DFT results

H<sub>2</sub>O* → OH* + H* on the Si-terminated CoSi<sub>2</sub>(111) surface
functional: optB88-vdW//rev-vdW-DF2
remark: the same calculation in rev-vdW-DF2 missed its lab check
activation barrier from the adsorbed reactant: 0.40 eV
energy of the transition state relative to the gas-phase reactant: 0.08 eV

cyclo[CH<sub>2</sub>CH<sub>2</sub>CH<sub>2</sub>CH<sub>2</sub>CH]* → cyclo[CH<sub>2</sub>CH<sub>2</sub>CH<sub>2</sub>CHCH]* + H* on Si-terminated tetragonal MoSi<sub>2</sub>(112)
functional: rev-vdW-DF2
remark: this method missed its lab check; the barrier may be too low, as DFT didn't follow the whole path
activation barrier from the adsorbed reactant: 1.63 eV

the reaction SiH3N(CH3)2* → SiH2N(CH3)2* + H* on Si-terminated IrSi(011) (axes b < a < c)
functional: RPBE//rev-vdW-DF2
remark: a pose with a barely broken bond is lower; it probably has a faster way to split; the saddle is mainly another motion than the bond's breaking
activation barrier from the adsorbed reactant: 0.13 eV

the reaction N2H4* → NH2NH* + H* on Ru(0001) precovered with 2.5 acac per nm², 1.59 nm² cell, acac: acetylacetonate
functional: r2SCAN+rVV10//rev-vdW-DF2
remark: the same calculation in rev-vdW-DF2 missed its lab check on clean surfaces' barriers; the barrier may be too high, as the path starts above the reactants' lowest state
activation barrier from the adsorbed reactant: 1.27 eV
reverse activation barrier from the separately adsorbed products: 0.82 eV

decomposition of adsorbed Al(CH<sub>3</sub>)F<sub>2</sub> to adsorbed AlF<sub>2</sub> and adsorbed CH<sub>3</sub> on the Mo(321) surface
functional: r2SCAN+rVV10//rev-vdW-DF2
remark: the same calculation in rev-vdW-DF2 missed its lab check
activation barrier from the adsorbed reactant: 0.11 eV
energy of the transition state relative to the gas-phase reactant: -2.73 eV

*PH<sub>3</sub> → *PH<sub>2</sub> + *H on the Co/Si-terminated CoSi(100) facet
functional: rev-vdW-DF2
remark: this method missed its lab check; the saddle is mainly another motion than the bond's breaking
activation barrier from the adsorbed reactant: 0.84 eV
energy of the transition state relative to the gas-phase reactant: -0.82 eV

SiHI* → SiH* + I* on the Si-terminated NbSi<sub>2</sub>(10-12) surface
functional: r2SCAN+rVV10//rev-vdW-DF2
remark: the same calculation in rev-vdW-DF2 missed its lab check; the saddle is mainly another motion than the bond's breaking
activation barrier from the adsorbed reactant: 0.52 eV

the reaction SiN(C(CH3)(NCH3))(CH3)* → Me-amd* + Si* on Si-terminated NiSi2(111), Me-amd: N,N'-dimethylacetamidinate
functional: RPBE//rev-vdW-DF2
activation barrier from the adsorbed reactant: 0.68 eV

elementary step HCO* + * → CH* + O* on Cu(111)
functional: RPBE//rev-vdW-DF2
activation barrier from the adsorbed reactant: 1.73 eV

the reaction CH2CHCHCH2* → CH2CHCCH2* + H* on Ir(111)
functional: r2SCAN+rVV10//rev-vdW-DF2
remark: the same calculation in rev-vdW-DF2 missed its lab check
activation barrier from the adsorbed reactant: 0.21 eV
energy of the transition state relative to the gas-phase reactant: -2.62 eV

reaction Rh(acac)3* → Rh(acac)2* + acac* on Si-terminated MnP-type RhSi(011) (axes b < a < c) precovered with 2.5 N(CH3)2 per nm², 1.58 nm² cell, acac: acetylacetonate
functional: r2SCAN+rVV10//rev-vdW-DF2
remark: the same calculation in rev-vdW-DF2 missed its lab check on clean surfaces' barriers; a lower path may have been missed
activation barrier from the adsorbed reactant: 0.90 eV

the reaction MoN(CO)* → MoN* + CO* on Mo/N-terminated β-Mo2N(001)
functional: r2SCAN+rVV10//rev-vdW-DF2
remark: the same calculation in rev-vdW-DF2 missed its lab check; the saddle is mainly another motion than the bond's breaking
activation barrier from the adsorbed reactant: 0.28 eV

direct dissociation of CO* to adsorbed C and adsorbed O over Co(0001)
functional: r2SCAN+rVV10//rev-vdW-DF2
remark: the same calculation in rev-vdW-DF2 missed its lab check
activation barrier from the adsorbed reactant: 2.39 eV
energy of the transition state relative to the gas-phase reactant: 0.70 eV

elementary step CH<sub>3</sub>N(CH)CH<sub>2</sub>CN(CH<sub>3</sub>)CH<sub>3</sub>* + * → CH<sub>3</sub>N(C)CH<sub>2</sub>CN(CH<sub>3</sub>)CH<sub>3</sub>* + H* on Ni(111)
functional: rev-vdW-DF2
remark: this method missed its lab check
activation barrier from the adsorbed reactant: 0.30 eV

CH<sub>2</sub>OH* → CH<sub>2</sub>* + OH* on Al/Rh-terminated RhAl(110)
functional: r2SCAN+rVV10//rev-vdW-DF2
remark: the same calculation in rev-vdW-DF2 missed its lab check
activation barrier from the adsorbed reactant: 0.54 eV

SiHCl<sub>2</sub>* dissociation into SiCl<sub>2</sub>* and H* on the Si-terminated C49-TiSi<sub>2</sub>(021) surface (a < c < b)
functional: RPBE//rev-vdW-DF2
activation barrier from the adsorbed reactant: 0.52 eV

the reaction C2H2* → 2 CH* on Si/Ti-terminated Ti5Si3(0001)
functional: r2SCAN+rVV10//rev-vdW-DF2
remark: the same calculation in rev-vdW-DF2 missed its lab check; run without spin, with rev-vdW-DF2's change with spin added; the program warned about an electronic state; the saddle has no imaginary mode on a rigid slab; the barrier may be too low, as DFT didn't follow the whole path
activation barrier from the adsorbed reactant: 1.89 eV

CH<sub>3</sub>N(CH)CH<sub>2</sub>CN(CH)CH<sub>3</sub>* → CH<sub>3</sub>N(CH)CCH<sub>2</sub>* + CH<sub>3</sub>NCH* on Al/Co-terminated CoAl(110)
functional: r2SCAN+rVV10//rev-vdW-DF2
remark: the same calculation in rev-vdW-DF2 missed its lab check; the slab's lower magnetic state isn't used
activation barrier from the adsorbed reactant: 0.44 eV

SiH<sub>2</sub>CH<sub>2</sub>CHCH<sub>2</sub>* decomposition to CH<sub>2</sub>CHCH<sub>2</sub>* + SiH<sub>2</sub>* on an Si-terminated PtSi(011) slab with axes labelled so that b < a < c
functional: RPBE//rev-vdW-DF2
activation barrier from the adsorbed reactant: 0.77 eV

cleavage of surface-bound TiBr into adsorbed Ti and Br atoms on the Al-terminated (110) facet of γ-TiAl
functional: optB88-vdW//rev-vdW-DF2
remark: the same calculation in rev-vdW-DF2 missed its lab check
activation barrier from the adsorbed reactant: 0.88 eV

SiClI* → SiCl* + I* on the Si-terminated TaSi<sub>2</sub>(10-12) surface
functional: RPBE//rev-vdW-DF2
activation barrier from the adsorbed reactant: 0.07 eV

the reaction Ti(NH2)Br2* → Ti(NH)Br2* + H* on N/Ti-terminated TiN(100)
functional: optB88-vdW//rev-vdW-DF2
remark: the same calculation in rev-vdW-DF2 missed its lab check
activation barrier from the adsorbed reactant: 1.03 eV

surface reaction chd(ads) → cyclo[CH<sub>2</sub>CHCHCHCHCH](ads) + H(ads) on Rh(111), chd: 1,3-cyclohexadiene
functional: optB88-vdW//rev-vdW-DF2
remark: the same calculation in rev-vdW-DF2 missed its lab check; the saddle is mainly another motion than the bond's breaking
activation barrier from the adsorbed reactant: 0.32 eV
energy of the transition state relative to the gas-phase reactant: -1.98 eV

surface reaction CH<sub>3</sub>CH(a) → CH<sub>2</sub>CH(a) + H(a) on the N termination of ε-TaN(10-11)
functional: RPBE//rev-vdW-DF2
remark: the barrier may be too low, as DFT didn't follow the whole path
activation barrier from the adsorbed reactant: 0.73 eV